Simulation summary

T-phase (P4mm) PbTiO3 (001) layer between two grounded Au (001) contacts, PbO-terminated, 17 cation planes thick, fcc Au electrodes lattice-matched to the film, sharp monodomain model, cation planes numbered from the interface P points away from by r2SCAN+rVV10 (remark: not checked against measurements; the electrode is strained by up to 5.7%) → out-of-plane polar off-centering of cations relative to anions in cation plane 7 0.31 Å, out-of-plane polar off-centering of cations relative to anions in cation plane 8 0.25 Å, out-of-plane polar off-centering of cations relative to anions in cation plane 9 0.31 Å, out-of-plane polar off-centering of cations relative to anions in cation plane 10 0.25 Å, out-of-plane polar off-centering of cations relative to anions in cation plane 11 0.31 Å, out-of-plane polar off-centering of cations relative to anions in cation plane 12 0.25 Å
adsorbate-free Ru (0001) facet, F atom (in F3S; bonded to S; F-S 1.69 Å) of reacted SF4 (split into F3S (on Ru) and F (on Ru)), at a coverage of 0.99/nm² by PBEsol ΔSCF on r2SCAN+rVV10 geometries (remark: not checked against measurements; other products may be lower) → ΔEB(F 1s) + Φ(adsorbate-free surface), relative to the average over 4 F bonded to S in gaseous SF4 -4.99 eV
Al(CH3CH(CH2)CH3)Cl* → AlCl* + CH3CH(CH2)CH3* on the Al-terminated Ni2Al3(10-11) surface by rev-vdW-DF2 (remark: this method missed its lab check; the barrier may be too low, as DFT didn't follow the whole path) → transition-state energy relative to the adsorbed reactant 0.43 eV
amorphous SiBCN with 8% H (modelled as Si28B24N54C8H10), reaction B-N + CH3OH → B-OCH3 + H-N of one molecule with one B-N bond, at one 1.45 Å bond picked for a low transition state, with the attacked B bonded to 3 N, and the leaving N to 1 H and 2 B at angles of 104° and 118° to the bond by PBE0-D3(BJ) on r2SCAN+rVV10 geometries (remark: the same calculation in r2SCAN+rVV10 missed its lab check on reaction energies; the glass is a bond-switching model; this glass's gap and easiest reactions may be those of defects; the attacked bond doesn't fully break) → energy of the product minus that of the free molecule plus the empty glass -2.35 eV
zinc-blende silicon carbide, Re replacing Si, charge state +1, 2 unpaired electrons, free-carrier scattering neglected by PBEsol (partly with r2SCAN force constants) + T-matrix and Boltzmann transport (remark: the same calculation in r2SCAN missed its lab check on dopants that give free carriers; the defect's scattering is probably a little low; leaves out scattering by the defect's spin or reorientation; rough, as it's largely extrapolated to long waves) → phononic thermal conductivity at 300 K with 1 × 10²¹ defects per cubic centimetre 42.5 W/(m K)
the reaction HCOOH* → HCOO* + H* on Ir(211) precovered with 1.6 acac per nm², 1.82 nm² cell, acac: acetylacetonate by r2SCAN+rVV10//rev-vdW-DF2 (remark: the same calculation in rev-vdW-DF2 missed its lab check on clean surfaces' barriers; the layer rearranges into a lower form than its reference; the layer has a lower arrangement that the search missed; counts from the reactant's rearranged layer; the top may be too high, as its layer is in a higher form than the reactant's; the search may have missed a lower arrangement of the layer) → transition-state energy relative to the adsorbed reactant 0.35 eV, reverse activation barrier from the separately adsorbed products 1.77 eV
Cl loss from adsorbed Al(CH3)2Cl to give Al(CH3)2* and Cl* on the Al/Co termination of CoAl(110) after preadsorption of 3.3 PF3/nm², A = 0.91 nm² by rev-vdW-DF2 (remark: this method missed its lab check on clean surfaces' barriers; the saddle is mainly another motion than the bond's breaking) → apparent activation energy relative to the gas-phase reactant -1.13 eV
Pd (Fm-3m), in tension along [100], other stresses relaxed by RPBE (remark: not checked against measurements; in r2SCAN an instability sets in before the peak) → critical engineering strain εc at peak tensile stress 35 %
hydroxylated monoclinic HfO2(-111) slab carrying 2.3 bridging and 2.3 terminal OH groups per square nanometer, band of the Hf-O stretch of OH bonded to Hf (mixed with the motion of the slab's own bonds; torsion of OH bonded to Hf; one mode per cell) at the reacting site before the step O-H* + ZrCl4 → O-ZrCl3* + HCl, simulation cell of 1.3 nm² by r2SCAN+rVV10 (remark: such values missed their lab check in r2SCAN+rVV10; less sure, as it couples to atoms that were held) → harmonic normal-mode frequency 539 cm⁻¹
inward migration of H at the ZrSi2(021) surface with Si termination, unit-cell axes c < a < b, H (1.6 nm⁻²), minimum-energy surface site to minimum-energy site at most 2.58 Å deep by r2SCAN+rVV10 on rescaled rev-vdW-DF2 geometries (remark: not checked against measurements) → overall ΔE‡ (no ZPE correction) 0.94 eV
bare wurtzite ZnO(10-10), ligand transfer O* + TaF5 → O-TaF4* + F*, which hands F to a top Zn atom (originally bonded to 3 O), 1.34 nm² cell by r2SCAN+rVV10 → d(F–Zn) of the new bond in the product 1.91 Å, d(Ta–O) of the new bond in the product 2.03 Å
SnF4(001), ligand transfer F* + TiCl4 → Cl* + TiFCl3, which hands Cl to a top Sn atom (originally bonded to 6 F; already with 2 Cl in place of as many F), 1.65 nm² cell by rev-vdW-DF2//r2SCAN+rVV10 (remark: not checked against measurements) → E_ads before reaction (negative = bound) -0.33 eV, net reaction energy including product desorption, relative to the separated reactants 0.09 eV, energy of the adsorbed product state with respect to the separated reactants -0.17 eV, desorption energy (E_des) of the gas-phase product 0.26 eV
amorphous gallium zinc oxide with an atomic Ga:Zn ratio of 1:2, O atom (neighbours Ga at 1.86 Å (which has 4 O), Ga at 1.91 Å (3 O), Zn at 1.99 Å (4 O); 2.02 Å from the defect) at an O vacancy (charge 0; the missing O was bonded to 1 Ga and 3 Zn; nearest metals Ga at 1.4 Å, Zn at 2.0 Å, Zn at 2.4 Å, Zn at 2.5 Å and Ga at 3.4 Å) by r²SCAN (remark: not checked against measurements; a learned potential made the glass; includes a lasting rearrangement of the glass; with the core hole its sign may differ) → O 1s XPS binding energy shift (initial-state approximation) referenced to the mean of all O sites in the defect-free film -0.21 eV, initial-state chemical shift of the O 1s XPS binding energy from the same atom's defect-free value -0.95 eV
aluminum nitride, vacancy-Li pair (V(N)–Li(Al)), charge +2, spin 1/2, about Cs symmetry, nucleus: N with 3 Al at 1.82 to 1.85 Å and 1 Li at 1.86 Å, 3.31 Å from the atom with the most spin, mean of 2 alike by r2SCAN on HSE06 geometries → ¹⁴N NQCC -0.58 MHz, Voronoi spin population of the atom 0.073 electrons
amorphous InGaZnO4 surface model (OH coverage = 6.9 nm⁻²), band of the O-H stretch of OH bonded to two Zn (one mode per cell) at the reacting site after the step O-H* + O-SiH2(NHtBu)* → (O)2SiH2* + tBuNH2 (earlier: SiH2(NHtBu)2 binds at O-H and loses NHtBu as tBuNH2), simulation cell of 1.2 nm² by PBEsol (remark: one small patch, and a learned potential made the glass; the product may have lower forms) → average length of the stretching bonds 0.975 Å
bilayer of SnSSe (Se-Sn-S from the bottom) on SnSSe (S-Sn-Se from the bottom) in AbC CbA stacking, stacking notation starts at the bottom, capitals mark anions by HSE06-D3(BJ) on r2SCAN+rVV10 geometries (remark: not checked against measurements; sensitive to the layer spacing, which this method didn't relax) → relative energy ΔE (reference: AbC AcB stacking) 128.24 meV per unit cell
monoclinic zirconia (P21/c), Si-Cl pair (Si(Zr)–Cl(O)), charge 0, spin 1/2, on the O site with 3 Zr at a mean 2.09 Å, about C1 symmetry, nucleus: Zr with 7 O at 2.05 to 2.31 Å, 3.3 Å from the atom with the most spin by DD-PBE0 on HSE06 geometries (remark: this charge is never the stable one) → Voronoi spin population of the atom 0.043 electrons
reaction MoH2(EtCp)2* → MoH2(cyclo[C(CH2CH2)CHCHCHCH])(EtCp)* + H* on Mo(110) precovered with 9.1 CO per nm², A = 1.75 nm² by harmonic transition-state theory on optB88-vdW//rev-vdW-DF2 (remark: the same calculation in rev-vdW-DF2 missed its lab check on clean surfaces' barriers; the barrier may be far too high, as the path may not begin at the reactant's lowest pose; may be too fast, as any rise to the separated fragments isn't counted) → log10(reaction probability per collision from the gas) at 300 °C, site blocking by the layer ignored -4.6
C_O with an additional F near the a-SiO2/a-InGaZnO4 interface, model 2, within non-crystalline InGaZnO4, 1.9 Å from interface no. 1 by r²SCAN (remark: one site in one model; shallow levels aren't counted; includes a wider rearrangement of the stack; its depth differs with its charge) → most stable charge state over the full EF range of the a-InGaZnO4 bandgap 5 e
unsupported 8-cation-layer Hf0.5Zr0.5O2 (011) slab cleaved from the centrosymmetric orthorhombic Pbcn phase, 4.9 x 5.7 x 5.2 Å reference cell for hkl, interleaved Hf and Zr planes, top and bottom surfaces each with 2 H2O adsorbed per 38 Å² cell by r2SCAN+rVV10 (remark: not checked against measurements; it may have no barrier to the lower form; sensitive to the arrangement of H; only metastable) → average bond length d of OH with 2 cation neighbors on the lower-vacuum-level side 2.13 Å, avg. Bader charge of 2-fold cation-coordinated OH on the slab face with lower E_vac -0.68 e
La/P-codoped HfO2 in the antipolar Pbca phase, 3.12 cation% La and 3.12 cation% P, fully relaxed, single Hf30LaPO64 SQS by LDA (remark: not checked against measurements) → energy relative to the polar orthorhombic Pca2_1 phase 4.2 meV per formula unit
O-site F in amorphous In-Ga mixed oxide ([In]:[Ga] = 1:2), O site originally coordinated by Ga (1.83 Å) and two In (2.06 and 2.15 Å) by DD-PBE0 (remark: a learned potential made the glass; not checked against measurements; one site in one model; one of its charges may have a lower form; it settled at another place or with other bonds; includes a lasting rearrangement of the glass) → charge-state transition level (-1/+1) under the CBM 0.25 eV
Ga-on-Si substitution near the SiO2/polar Al0.25Ga0.75N interfaces, 5.8 Å deep in a-SiO2 on N-face Al0.25Ga0.75N (000-1), interface 2, 4 O neighbours by TASK (remark: one site in one model; one charge is only metastable; includes a wider rearrangement of the stack; involves a charge at which the stack's own anions bond to each other; the same calculation in HSE06 missed its lab check) → +1/0 trap level above the Al0.25Ga0.75N valence band edge -0.02 eV
interstitial Cl in amorphous In2O3, charge -1, as a chloride ion, with Cl bonded to In at 2.62 Å, In at 2.68 Å, In at 2.88 Å by r²SCAN (remark: a learned potential made the glass; a lower form exists) → highest defect-mode frequency in the harmonic, fixed-host approximation 234 cm⁻¹, Bader charge q_Bader of that Cl -0.69 e
regular Si-O bond near the interface of nitrided SiO2 on Si0.75Ge0.25(110) strained to Si, 0.0 Å into the amorphous SiO2 from interface 1, total charge 0, reaction: among the atoms of Si-O + H2, a step that breaks H-H and forms Si-H and O-H by RPBE (remark: one path at one site in one model; a more direct path may be much lower; not checked against measurements) → Ea (forward) 1.73 eV, activation energy for the reverse reaction, Ea,r 0.50 eV
the reaction Mo(N(CH3)2)4* + H* → Mo(N(CH3)2)3* + HN(CH3)2* on Si-terminated tetragonal MoSi2(112) precovered with 4.8 H per nm², 1.65 nm² cell by optB88-vdW//rev-vdW-DF2 (remark: the same calculation in rev-vdW-DF2 missed its lab check on clean surfaces' barriers; the barrier may be too low, as DFT didn't follow the whole path; DFT didn't follow the whole path) → transition-state energy relative to the separately adsorbed reactants 1.52 eV
amorphous In-Ga-Zn-O (In:Ga:Zn = 2:3:1), O atom (bonded to 1 In and 2 Ga; 2.44 Å from the defect) at an O vacancy holding two H (charge 0; as two H on metals; the missing O was bonded to 1 In and 2 Ga; nearest metals In at 1.9 Å, Ga at 2.0 Å, Ga at 2.5 Å, Ga at 3.2 Å and Ga at 3.6 Å) by LAK on r2SCAN geometries (remark: such values missed their lab check; a learned potential made the glass; includes a lasting rearrangement of the glass) → ¹⁷O C_Q 4.70 MHz
(100)-oriented Si0.5Ge0.5 with every surface dimer passivated as Si–OH and Ge–H, on alternate sides of the dimer row, etch step (*GeH)(*Si)2Si(OH) + HF(g) + H2O(g) → (*GeH)(*Si)SiF(OH) + *SiH + H2O(g) (HF breaking the Si-Si back bond, with H2O as the proton's relay), reacting Si initially bonded to O (1.66 Å), Si (2.35 Å), Si (2.36 Å) and Ge (2.47 Å), breaking the 2.35 Å bond, cell area 1.22 nm² by transition-state theory on rev-vdW-DF2//r2SCAN+rVV10 (remark: r2SCAN+rVV10 missed its lab check on barriers; one random arrangement of the alloy; other bonds change too) → log base 10 of the per-second reaction rate constant of the adsorbed species at 25 °C -10.0, log base 10 of the per-second reaction rate constant of the adsorbed species at 250 °C 0.0, log base 10 of the per-second reaction rate constant of the adsorbed species at 600 °C 5.4
reaction Hf(HCl)(NH2)Cp2Cl* → Hf(NH2)Cp2Cl* + HCl* on Hf/N-terminated HfN(100) by rev-vdW-DF2 (remark: this method missed its lab check; an adsorbate's ring lies on the surface, and has nearly left its metal; only an estimate, as no saddle converged; a reactant or product has no intact minimum; further bonds break past the saddle) → transition-state energy relative to the adsorbed reactant 0.03 eV
cubic yttrium oxide (Ia-3), Co replacing Y, Y site with O coordination number 6 and average bond distance 2.28 Å, supercell moment 4 μB for charge 0, 3 μB for charge -1 by r²SCAN (remark: such values missed their lab check) → PL FWHM (0 K, electron capture, initial charge 0) 0.56 eV
polar orthorhombic (Pca21) ZrO2 with Ca on 6.25% of the cation sites and Nb on 12.5% of the cation sites, no applied stress, random alloy modelled by one Zr26Nb4Ca2O64 SQS, single-domain, axis convention: 1 the longest axis, 3 parallel to P on the fluorite-referenced branch by r²SCAN (remark: not checked against measurements) → elastic constant C11 298 GPa, elastic constant C22 364 GPa, elastic constant C33 368 GPa, elastic constant C23 123 GPa, elastic constant C13 92 GPa, elastic constant C12 112 GPa
Si-terminated NbSi2(10-12) surface with one Si atom at 0.4 Å depth replaced by Rh by rev-vdW-DF2 → z(Rh) − z(top atoms of clean surface) -0.23 Å, off-center displacement of Rh 0.28 Å, minimum Rh–Si interatomic distance 2.47 Å, minimum Rh–Nb interatomic distance 2.67 Å, atoms-in-molecules (AIM) charge of rhodium -0.77 e, Δr_max (host atoms) 0.56 Å